DFT results

| Formula | Theory | Intergranular segregation free energy [eV] | Grain boundary segregation energy for the lowest-energy site [eV] | Solute-induced volume change ΔV per solute atom [Å³] |
|---|---|---|---|---|
| Sr dissolved in Al at 600 K | r2SCAN meta-GGA | -1.68 | -2.55 | 25.8 |